Relaxed structures from a DFT study of Cu substituting for Si at the Σ5 (210)[001] symmetric tilt grain boundary in fluorite NiSi2

They can include metastable forms and reference structures, such as a clean host or a free molecule. Learned potentials proposed many of the starting structures, and made any amorphous part.

A periodic cell (CuNi84Si167), relaxed in r2SCAN with the first 42 atoms held:
252
Lattice="10.7722 0 0 5.3861 12.0437 0 0 0 25.7388" pbc="T T T"
Si 12.147 4.046 0.102
Si 4.014 4.057 0.12
Ni 2.696 5.966 0.09
Si 9.455 10.068 0.102
Si 12.093 10.079 0.12
Ni 10.775 11.988 0.09
Si 9.263 4.115 0.163
Si 6.57 10.136 0.163
Si 6.797 3.93 0.279
Si 14.876 9.952 0.279
Ni 10.621 0.058 0.409
Ni 7.928 6.08 0.409
Si 1.195 1.73 1.262
Si 4.316 1.717 1.298
Si 9.155 1.817 1.287
Si 12.395 7.739 1.298
Si 6.462 7.84 1.287
Si 9.274 7.751 1.262
Ni 6.696 1.787 1.36
Ni 4.003 7.809 1.36
Ni 10.716 3.628 1.915
Ni 8.023 9.65 1.915
Ni 5.268 3.761 1.99
Ni 13.347 9.783 1.99
Si 3.988 5.501 23.761
Si 6.817 5.533 23.784
Si 9.336 5.643 23.813
Si 12.13 5.596 23.805
Si 12.068 11.523 23.761
Si 9.437 11.618 23.805
Si 14.896 11.555 23.784
Si 6.643 11.665 23.813
Ni 5.478 3.757 24.126
Ni 10.667 3.772 24.136
Ni 7.974 9.794 24.136
Ni 13.557 9.779 24.126
Si 9.615 1.795 24.716
Si 6.922 7.817 24.716
Si 6.573 1.77 24.83
Si 3.88 7.792 24.83
Si 2.765 2.062 25.245
Si 10.844 8.084 25.245
Si 12.138 5.445 2.297
Si 3.985 5.643 2.283
Si 9.443 11.467 2.309
Si 12.064 11.663 2.294
Si 6.72 5.473 2.425
Si 9.373 5.471 2.36
Si 6.678 11.495 2.366
Si 14.803 11.493 2.426
Ni 2.696 1.208 3.019
Ni 10.778 7.229 3.013
Ni 8.158 1.215 3.218
Ni 5.458 7.243 3.22
Si 6.723 2.992 3.589
Si 9.42 9.03 3.645
Si 14.792 9.016 3.601
Si 4.007 3.026 3.687
Si 9.457 3.015 3.742
Si 12.11 3.009 3.654
Si 6.76 9.042 3.738
Si 12.086 9.047 3.692
Ni 2.656 4.872 4.122
Ni 10.733 10.887 4.141
Ni 8.104 4.839 4.198
Ni 5.409 10.864 4.205
Si 4.022 0.609 4.837
Si 9.465 6.606 4.839
Si 12.099 6.622 4.834
Si 1.381 0.599 4.862
Si 6.728 0.575 4.867
Si 9.463 0.582 4.911
Si 4.033 6.603 4.871
Si 6.781 6.607 4.896
Ni 5.391 2.377 5.464
Ni 10.833 2.381 5.511
Ni 8.148 8.407 5.499
Ni 13.449 8.399 5.487
Si 4.056 4.232 5.943
Si 6.745 4.183 5.995
Si 9.457 4.197 6.018
Si 12.157 4.221 6.003
Si 6.76 10.227 6.013
Si 9.453 10.25 6.002
Si 12.096 10.23 5.987
Si 14.809 10.208 5.994
Ni 10.79 5.986 6.643
Ni 8.1 12.02 6.644
Ni 5.406 5.977 6.655
Ni 13.448 11.983 6.661
Si 6.745 7.769 7.239
Si 9.439 1.732 7.262
Si 1.377 1.804 7.349
Si 4.068 1.774 7.283
Si 6.734 1.759 7.273
Si 4.038 7.763 7.274
Si 9.454 7.773 7.273
Si 12.134 7.765 7.301
Ni 2.799 3.638 7.686
Ni 5.398 9.585 7.746
Ni 8.105 3.574 7.76
Ni 10.782 9.615 7.775
Si 9.437 5.376 8.433
Si 6.752 11.386 8.421
Si 9.431 11.41 8.439
Si 6.731 5.327 8.464
Si 12.12 5.31 8.475
Si 4.086 5.354 8.486
Si 14.778 11.317 8.46
Si 12.147 11.364 8.497
Ni 10.713 1.013 9.034
Ni 8.062 7.147 9.031
Ni 5.41 1.123 9.076
Ni 13.481 7.138 9.079
Si 9.53 2.94 9.544
Cu 12.078 3.022 9.509
Si 6.746 8.971 9.538
Si 6.781 2.938 9.633
Si 3.957 2.981 9.623
Si 4.072 8.957 9.634
Si 9.408 8.997 9.563
Si 12.107 8.979 9.64
Ni 8.085 10.79 10.24
Ni 5.421 4.709 10.259
Ni 10.687 4.877 10.286
Ni 13.48 10.717 10.272
Si 6.731 0.433 10.928
Si 9.498 0.363 10.941
Si 1.274 0.546 10.851
Si 4.114 0.517 10.894
Si 4.024 6.444 10.925
Si 6.804 6.405 10.947
Si 9.295 6.556 10.944
Si 12.157 6.556 10.887
Ni 2.668 2.216 11.335
Ni 8.191 2.25 11.263
Ni 5.487 8.284 11.267
Ni 10.672 8.308 11.268
Si 6.508 10.3 11.833
Si 9.196 4.238 11.85
Si 12.244 4.205 11.869
Si 9.577 10.286 11.96
Si 5.266 3.933 12.356
Si 13.374 9.969 12.376
Ni 13.447 6.05 12.923
Ni 5.42 0.033 12.989
Si 4.095 1.921 13.031
Si 9.579 1.904 13.031
Si 6.702 1.977 12.965
Si 6.878 7.947 13.035
Si 3.998 7.981 12.965
Si 12.142 7.968 12.991
Si 1.292 2.067 13.144
Si 9.344 8.106 13.147
Ni 8.193 5.963 13.28
Ni 5.507 11.998 13.299
Si 6.851 4.286 14.123
Si 6.99 10.227 14.143
Si 14.944 10.309 14.131
Si 9.679 4.195 14.152
Ni 12.136 4.215 14.183
Si 3.747 4.295 14.159
Ni 9.456 10.248 14.226
Si 11.844 10.302 14.181
Ni 8.123 2.394 14.782
Ni 5.424 8.414 14.783
Ni 2.807 2.254 14.872
Ni 10.878 8.264 14.856
Si 12.171 6.381 15.135
Si 4.093 0.37 15.166
Si 9.464 0.545 15.232
Si 6.714 0.568 15.175
Si 4.01 6.59 15.171
Si 6.776 6.57 15.226
Si 1.351 0.546 15.296
Si 9.424 6.558 15.29
Ni 5.368 4.812 15.884
Ni 13.45 10.825 15.892
Ni 10.702 4.792 16.077
Ni 7.999 10.817 16.083
Si 1.358 3.018 16.465
Si 6.729 3.012 16.512
Si 4.038 9.029 16.518
Si 9.438 9.041 16.465
Si 4.065 2.992 16.569
Si 9.394 2.999 16.6
Si 6.698 9.018 16.601
Si 12.137 9.005 16.56
Ni 5.417 1.15 17.009
Ni 13.492 7.169 17.004
Ni 10.74 1.174 17.068
Ni 8.052 7.196 17.068
Si 4.048 5.411 17.702
Si 6.689 5.43 17.702
Si 12.118 5.434 17.738
Si 12.128 11.432 17.703
Si 14.77 11.448 17.706
Si 9.425 11.456 17.741
Si 9.39 5.437 17.765
Si 6.691 11.459 17.77
Ni 2.696 3.635 18.357
Ni 8.014 3.637 18.366
Ni 5.322 9.656 18.372
Ni 10.776 9.656 18.354
Si 1.331 1.831 18.864
Si 4.051 1.801 18.855
Si 6.7 1.794 18.866
Si 9.396 1.817 18.877
Si 4.004 7.814 18.864
Si 6.705 7.837 18.877
Si 12.129 7.821 18.851
Si 9.411 7.853 18.863
Ni 8.055 0.026 19.509
Ni 2.691 0.053 19.537
Ni 5.361 6.048 19.509
Ni 10.77 6.074 19.536
Si 6.701 4.264 20.136
Si 9.406 4.285 20.114
Si 12.115 4.267 20.146
Si 6.714 10.306 20.116
Si 9.422 10.289 20.146
Si 14.779 10.284 20.138
Si 4.015 4.25 20.16
Si 12.095 10.272 20.159
Ni 5.37 2.418 20.64
Ni 10.742 2.45 20.626
Ni 13.447 8.439 20.639
Ni 8.05 8.472 20.626
Si 6.724 0.642 21.309
Si 1.346 0.699 21.333
Si 9.397 0.659 21.297
Si 4.031 6.664 21.309
Si 6.704 6.681 21.296
Si 9.426 6.72 21.332
Si 4.002 0.673 21.365
Si 12.081 6.694 21.366
Ni 2.675 4.902 21.95
Ni 8.07 4.925 21.899
Ni 5.377 10.946 21.9
Ni 10.754 10.924 21.949
Si 6.741 3.056 22.424
Si 9.395 3.098 22.41
Si 6.702 9.119 22.41
Si 14.82 9.076 22.424
Si 4.04 3.05 22.509
Si 12.076 3.085 22.506
Si 9.383 9.107 22.507
Si 12.119 9.072 22.509
Ni 2.653 1.309 23.134
Ni 8.069 1.268 23.111
Ni 5.376 7.29 23.11
Ni 10.732 7.331 23.134

A periodic cell (CuNi84Si167), relaxed in r2SCAN with the first 42 atoms held:
252
Lattice="10.7722 0 0 5.3861 12.0437 0 0 0 25.7388" pbc="T T T"
Si 12.147 4.046 0.102
Si 4.014 4.057 0.12
Ni 2.696 5.966 0.09
Si 9.455 10.068 0.102
Si 12.093 10.079 0.12
Ni 10.775 11.988 0.09
Si 9.263 4.115 0.163
Si 6.57 10.136 0.163
Si 6.797 3.93 0.279
Si 14.876 9.952 0.279
Ni 10.621 0.058 0.409
Ni 7.928 6.08 0.409
Si 1.195 1.73 1.262
Si 4.316 1.717 1.298
Si 9.155 1.817 1.287
Si 12.395 7.739 1.298
Si 6.462 7.84 1.287
Si 9.274 7.751 1.262
Ni 6.696 1.787 1.36
Ni 4.003 7.809 1.36
Ni 10.716 3.628 1.915
Ni 8.023 9.65 1.915
Ni 5.268 3.761 1.99
Ni 13.347 9.783 1.99
Si 3.988 5.501 23.761
Si 6.817 5.533 23.784
Si 9.336 5.643 23.813
Si 12.13 5.596 23.805
Si 12.068 11.523 23.761
Si 9.437 11.618 23.805
Si 14.896 11.555 23.784
Si 6.643 11.665 23.813
Ni 5.478 3.757 24.126
Ni 10.667 3.772 24.136
Ni 7.974 9.794 24.136
Ni 13.557 9.779 24.126
Si 9.615 1.795 24.716
Si 6.922 7.817 24.716
Si 6.573 1.77 24.83
Si 3.88 7.792 24.83
Si 2.765 2.062 25.245
Si 10.844 8.084 25.245
Si 12.14 5.444 2.306
Si 3.984 5.642 2.292
Si 9.444 11.465 2.303
Si 12.062 11.662 2.29
Si 6.72 5.474 2.422
Si 9.371 5.473 2.358
Si 6.682 11.495 2.354
Si 14.801 11.494 2.423
Ni 2.701 1.209 3.017
Ni 10.78 7.229 3.014
Ni 8.152 1.225 3.2
Ni 5.458 7.239 3.224
Si 6.713 2.993 3.597
Si 12.115 3.013 3.645
Si 9.42 9.027 3.644
Si 14.795 9.015 3.596
Si 4.006 3.033 3.692
Si 9.454 3.017 3.734
Si 6.763 9.035 3.735
Si 12.088 9.049 3.691
Ni 2.656 4.871 4.146
Ni 10.729 10.886 4.144
Ni 8.1 4.837 4.196
Ni 5.417 10.861 4.197
Si 1.389 0.586 4.84
Si 4.022 0.607 4.835
Si 6.717 0.593 4.838
Si 9.466 6.602 4.835
Si 12.104 6.632 4.835
Si 9.475 0.592 4.867
Si 4.034 6.604 4.881
Si 6.769 6.596 4.906
Ni 5.37 2.383 5.489
Ni 10.842 2.383 5.499
Ni 8.148 8.392 5.498
Ni 13.457 8.409 5.485
Si 4.024 4.22 5.99
Si 6.74 4.187 5.995
Si 9.452 4.201 6.007
Si 12.152 4.224 6.003
Si 6.773 10.217 6.001
Si 9.453 10.238 6
Si 12.104 10.243 5.983
Si 14.826 10.21 5.989
Ni 10.793 5.989 6.642
Ni 13.466 12.013 6.589
Ni 5.384 5.963 6.677
Ni 8.105 12.01 6.652
Si 9.445 1.734 7.238
Si 6.755 7.747 7.248
Si 1.385 1.761 7.269
Si 4.06 1.769 7.3
Si 6.735 1.751 7.273
Si 4.042 7.778 7.284
Si 9.456 7.771 7.275
Si 12.142 7.789 7.291
Ni 5.433 9.583 7.746
Ni 2.712 3.602 7.778
Ni 8.105 3.569 7.752
Ni 10.787 9.617 7.781
Si 9.451 5.353 8.43
Si 12.123 5.374 8.447
Si 6.76 11.377 8.438
Si 12.155 11.401 8.4
Si 14.845 11.376 8.361
Si 4.076 5.343 8.509
Si 6.727 5.314 8.472
Si 9.44 11.394 8.453
Ni 10.79 1.103 9.029
Ni 8.083 7.106 9.039
Ni 5.409 1.115 9.098
Ni 13.479 7.129 9.075
Si 9.452 2.912 9.542
Si 6.76 8.941 9.548
Si 6.785 2.939 9.641
Si 1.341 2.962 9.561
Si 4.072 8.964 9.647
Si 9.411 8.976 9.559
Si 4.035 2.962 9.65
Si 12.159 9.008 9.653
Ni 13.547 10.785 10.046
Ni 10.774 4.743 10.241
Ni 5.419 4.702 10.273
Ni 8.089 10.773 10.259
Si 6.788 0.389 10.92
Si 1.252 0.484 10.905
Si 4.093 0.519 10.902
Si 4.031 6.461 10.932
Si 9.345 6.501 10.915
Si 12.159 6.543 10.883
Si 9.504 0.301 10.99
Si 6.81 6.395 10.955
Ni 8.189 2.233 11.274
Ni 2.593 2.253 11.273
Ni 5.486 8.267 11.273
Ni 10.674 8.269 11.267
Si 9.234 4.214 11.85
Si 6.522 10.241 11.865
Cu 12.091 10.222 11.865
Si 12.279 4.267 11.964
Si 9.552 10.266 11.999
Si 5.285 3.949 12.383
Ni 13.435 6.158 12.937
Si 4.073 1.928 13.002
Si 9.593 1.879 13.034
Si 6.691 1.969 12.961
Si 4 8.076 12.981
Si 12.147 8.088 13.021
Ni 5.408 0.02 13.051
Si 1.237 2.079 13.141
Si 6.87 7.911 13.052
Si 9.356 8.082 13.169
Ni 8.218 5.964 13.257
Ni 5.42 11.878 13.292
Si 6.877 4.284 14.125
Si 14.824 10.2 14.078
Si 9.681 4.199 14.158
Ni 12.156 4.247 14.22
Si 3.727 4.312 14.156
Si 6.936 10.194 14.202
Si 11.845 10.258 14.2
Ni 9.398 10.224 14.264
Ni 2.776 2.229 14.843
Ni 8.131 2.394 14.775
Ni 5.475 8.365 14.833
Ni 10.847 8.259 14.901
Si 4.079 0.36 15.17
Si 9.458 0.529 15.222
Si 6.704 0.573 15.177
Si 12.163 6.408 15.165
Si 4.015 6.593 15.16
Si 1.31 0.519 15.279
Si 6.788 6.535 15.255
Si 9.419 6.538 15.304
Ni 5.362 4.782 15.879
Ni 13.435 10.815 15.854
Ni 10.7 4.781 16.088
Ni 7.984 10.824 16.113
Si 1.356 3.008 16.47
Si 4.049 2.966 16.548
Si 6.729 2.994 16.508
Si 4.048 9.03 16.51
Si 9.415 9.039 16.494
Si 9.392 2.986 16.599
Si 6.709 9.007 16.632
Si 12.131 8.999 16.579
Ni 5.414 1.139 17.016
Ni 13.498 7.173 17.016
Ni 10.732 1.166 17.075
Ni 8.055 7.175 17.091
Si 4.047 5.404 17.696
Si 6.679 5.414 17.706
Si 12.122 5.433 17.741
Si 12.124 11.416 17.694
Si 14.762 11.432 17.691
Si 9.395 5.423 17.779
Si 6.683 11.463 17.79
Si 9.421 11.453 17.754
Ni 2.697 3.627 18.352
Ni 8.01 3.627 18.365
Ni 10.77 9.65 18.37
Ni 5.318 9.653 18.38
Si 1.328 1.826 18.865
Si 4.051 1.797 18.854
Si 6.697 1.787 18.867
Si 9.392 1.811 18.88
Si 4.004 7.81 18.87
Si 6.7 7.828 18.889
Si 9.412 7.841 18.877
Si 12.129 7.816 18.862
Ni 8.052 0.015 19.499
Ni 5.356 6.039 19.513
Ni 10.776 6.067 19.546
Ni 2.691 0.056 19.551
Si 6.699 4.258 20.137
Si 9.405 4.278 20.115
Si 12.118 4.26 20.148
Si 6.713 10.306 20.12
Si 14.776 10.28 20.143
Si 4.012 4.243 20.159
Si 9.418 10.287 20.154
Si 12.092 10.266 20.166
Ni 5.368 2.415 20.642
Ni 10.741 2.446 20.628
Ni 13.446 8.434 20.648
Ni 8.047 8.469 20.632
Si 6.722 0.637 21.304
Si 1.345 0.698 21.339
Si 9.396 0.653 21.291
Si 4.029 6.659 21.311
Si 6.702 6.677 21.298
Si 9.426 6.718 21.335
Si 4.003 0.673 21.372
Si 12.082 6.689 21.372
Ni 8.07 4.923 21.899
Ni 5.377 10.945 21.904
Ni 2.675 4.897 21.952
Ni 10.753 10.922 21.955
Si 6.74 3.055 22.424
Si 9.394 3.097 22.411
Si 6.7 9.117 22.413
Si 14.82 9.075 22.426
Si 4.04 3.048 22.51
Si 12.075 3.082 22.507
Si 9.382 9.105 22.509
Si 12.118 9.07 22.512
Ni 2.653 1.31 23.138
Ni 8.069 1.267 23.105
Ni 5.375 7.289 23.111
Ni 10.731 7.331 23.137

A periodic cell (CuNi84Si167), relaxed in r2SCAN with the first 42 atoms held:
252
Lattice="10.7722 0 0 5.3861 12.0437 0 0 0 25.7388" pbc="T T T"
Si 12.147 4.046 0.102
Si 4.014 4.057 0.12
Ni 2.696 5.966 0.09
Si 9.455 10.068 0.102
Si 12.093 10.079 0.12
Ni 10.775 11.988 0.09
Si 9.263 4.115 0.163
Si 6.57 10.136 0.163
Si 6.797 3.93 0.279
Si 14.876 9.952 0.279
Ni 10.621 0.058 0.409
Ni 7.928 6.08 0.409
Si 1.195 1.73 1.262
Si 4.316 1.717 1.298
Si 9.155 1.817 1.287
Si 12.395 7.739 1.298
Si 6.462 7.84 1.287
Si 9.274 7.751 1.262
Ni 6.696 1.787 1.36
Ni 4.003 7.809 1.36
Ni 10.716 3.628 1.915
Ni 8.023 9.65 1.915
Ni 5.268 3.761 1.99
Ni 13.347 9.783 1.99
Si 3.988 5.501 23.761
Si 6.817 5.533 23.784
Si 9.336 5.643 23.813
Si 12.13 5.596 23.805
Si 12.068 11.523 23.761
Si 9.437 11.618 23.805
Si 14.896 11.555 23.784
Si 6.643 11.665 23.813
Ni 5.478 3.757 24.126
Ni 10.667 3.772 24.136
Ni 7.974 9.794 24.136
Ni 13.557 9.779 24.126
Si 9.615 1.795 24.716
Si 6.922 7.817 24.716
Si 6.573 1.77 24.83
Si 3.88 7.792 24.83
Si 2.765 2.062 25.245
Si 10.844 8.084 25.245
Si 12.143 5.443 2.307
Si 3.988 5.642 2.286
Si 9.449 11.466 2.307
Si 12.065 11.664 2.293
Si 6.722 5.472 2.425
Si 9.374 5.473 2.358
Si 6.681 11.495 2.359
Si 14.803 11.493 2.425
Ni 2.703 1.209 3.016
Ni 10.784 7.234 3.002
Ni 8.159 1.214 3.222
Ni 5.461 7.239 3.223
Si 6.723 2.992 3.592
Si 12.116 3.008 3.648
Si 9.422 9.027 3.648
Si 14.798 9.018 3.595
Si 4.019 3.025 3.693
Si 9.457 3.013 3.741
Si 6.763 9.037 3.739
Si 12.091 9.051 3.692
Ni 2.666 4.866 4.142
Ni 8.108 4.838 4.197
Ni 5.412 10.861 4.198
Ni 10.736 10.887 4.15
Si 1.388 0.585 4.837
Si 4.03 0.609 4.835
Si 9.47 6.609 4.822
Si 12.114 6.636 4.812
Si 6.742 0.572 4.879
Si 9.469 0.58 4.912
Si 4.041 6.603 4.879
Si 6.777 6.597 4.902
Ni 5.401 2.376 5.479
Ni 10.84 2.378 5.508
Ni 8.148 8.393 5.507
Ni 13.464 8.41 5.483
Si 4.052 4.213 5.973
Si 6.756 4.185 5.999
Si 9.462 4.201 6.013
Si 12.162 4.217 5.996
Si 6.768 10.219 6.006
Si 9.458 10.239 6.005
Si 12.112 10.239 5.993
Si 14.833 10.207 6
Ni 10.808 5.997 6.603
Ni 8.102 12.013 6.64
Ni 5.401 5.965 6.672
Ni 13.48 11.983 6.678
Si 9.448 1.747 7.278
Si 1.38 1.754 7.276
Si 4.084 1.751 7.278
Si 6.756 1.752 7.281
Si 6.77 7.748 7.266
Si 4.064 7.781 7.266
Si 9.468 7.761 7.277
Si 12.15 7.785 7.284
Ni 2.749 3.582 7.746
Ni 8.12 3.578 7.762
Ni 5.435 9.595 7.76
Ni 10.79 9.612 7.777
Si 9.481 5.364 8.419
Si 12.182 5.381 8.37
Si 6.763 11.388 8.431
Si 9.435 11.388 8.438
Si 4.097 5.335 8.495
Si 6.754 5.324 8.473
Si 14.82 11.339 8.479
Si 12.165 11.351 8.497
Ni 5.415 1.101 9.07
Ni 10.773 1.108 9.057
Ni 8.117 7.104 9.059
Ni 13.517 7.139 9.061
Si 1.381 2.954 9.534
Si 6.785 8.933 9.548
Si 6.801 2.921 9.636
Si 4.071 2.962 9.624
Si 9.457 2.978 9.635
Si 4.106 8.945 9.63
Si 9.422 8.968 9.568
Si 12.117 8.958 9.643
Ni 10.896 4.776 10.103
Ni 8.089 10.773 10.244
Ni 5.452 4.706 10.264
Ni 13.506 10.694 10.264
Si 6.698 0.358 10.939
Si 1.281 0.501 10.893
Si 4.111 0.497 10.886
Si 4.051 6.438 10.929
Si 12.188 6.545 10.862
Si 9.54 0.321 10.962
Si 6.863 6.376 10.979
Si 9.374 6.362 11.004
Ni 8.147 2.109 11.241
Ni 2.65 2.244 11.242
Ni 10.667 8.245 11.261
Ni 5.51 8.264 11.269
Si 6.508 10.275 11.84
Si 12.298 4.234 11.891
Si 9.583 10.243 11.95
Cu 9.601 4.129 11.953
Si 5.354 3.921 12.356
Si 13.386 9.964 12.375
Ni 13.467 6.052 12.941
Ni 5.369 0.021 12.975
Si 4.078 1.944 12.996
Si 6.703 1.929 12.973
Si 9.478 1.976 13.026
Si 6.875 7.914 13.047
Si 4.008 7.99 12.956
Si 12.141 7.959 12.984
Si 1.342 2.069 13.121
Si 9.357 8.094 13.146
Ni 0.079 0.084 13.25
Ni 8.2 6.007 13.331
Si 3.754 4.296 14.137
Si 6.855 4.291 14.149
Si 6.975 10.229 14.133
Si 14.955 10.355 14.118
Si 9.487 4.228 14.217
Ni 12.079 4.197 14.159
Ni 9.444 10.229 14.22
Si 11.839 10.304 14.168
Ni 8.053 2.363 14.833
Ni 5.41 8.438 14.778
Ni 2.805 2.268 14.854
Ni 10.889 8.267 14.856
Si 12.154 6.368 15.125
Si 4.075 0.368 15.157
Si 6.674 0.55 15.195
Si 9.449 0.57 15.233
Si 3.998 6.6 15.157
Si 6.755 6.584 15.237
Si 1.344 0.554 15.286
Si 9.427 6.58 15.315
Ni 5.35 4.824 15.886
Ni 13.444 10.831 15.886
Ni 10.674 4.788 16.073
Ni 7.983 10.819 16.072
Si 6.688 3.01 16.543
Si 12.116 3.025 16.457
Si 9.43 9.045 16.456
Si 14.794 9.031 16.515
Si 4.048 2.998 16.564
Si 9.372 2.992 16.598
Si 6.686 9.022 16.602
Si 12.135 9.012 16.561
Ni 5.382 1.143 17.024
Ni 13.473 7.16 16.994
Ni 10.738 1.182 17.059
Ni 8.04 7.203 17.073
Si 4.035 5.414 17.703
Si 6.679 5.435 17.705
Si 12.098 5.429 17.731
Si 12.119 11.436 17.702
Si 9.4 11.452 17.743
Si 14.761 11.456 17.7
Si 9.379 5.443 17.771
Si 6.679 11.46 17.765
Ni 10.766 9.659 18.349
Ni 2.686 3.635 18.354
Ni 8.004 3.64 18.367
Ni 5.307 9.657 18.368
Si 12.119 7.821 18.847
Si 1.322 1.833 18.86
Si 4.029 1.799 18.862
Si 6.687 1.793 18.867
Si 9.389 1.819 18.876
Si 3.991 7.813 18.857
Si 6.695 7.843 18.88
Si 9.403 7.856 18.867
Ni 2.672 0.049 19.54
Ni 8.049 0.029 19.508
Ni 5.352 6.052 19.508
Ni 10.762 6.076 19.538
Si 6.691 4.267 20.139
Si 9.399 4.286 20.115
Si 12.107 4.269 20.145
Si 6.7 10.303 20.117
Si 9.414 10.29 20.146
Si 14.772 10.287 20.138
Si 4.008 4.251 20.157
Si 12.088 10.273 20.156
Ni 5.36 2.419 20.639
Ni 10.736 2.451 20.625
Ni 13.44 8.439 20.635
Ni 8.043 8.473 20.628
Si 6.719 0.643 21.309
Si 1.337 0.699 21.336
Si 9.392 0.659 21.297
Si 4.025 6.666 21.309
Si 6.699 6.682 21.296
Si 9.421 6.723 21.334
Si 3.995 0.671 21.364
Si 12.076 6.694 21.364
Ni 2.671 4.902 21.949
Ni 8.065 4.926 21.899
Ni 5.37 10.945 21.903
Ni 10.75 10.925 21.948
Si 6.737 3.055 22.424
Si 9.391 3.099 22.411
Si 6.698 9.121 22.413
Si 14.815 9.075 22.422
Si 4.037 3.051 22.51
Si 12.073 3.085 22.504
Si 9.38 9.107 22.507
Si 12.116 9.073 22.509
Ni 2.651 1.31 23.134
Ni 8.067 1.269 23.111
Ni 5.374 7.29 23.11
Ni 10.731 7.332 23.134
